Au₂C₃S₃ (P1̄) was studied in PBEsol (remark: doubtful: the result may have an error that comes from the set-up or the analysis), where its first-shell ⟨d⟩ at the Au site equals 2.439 Å.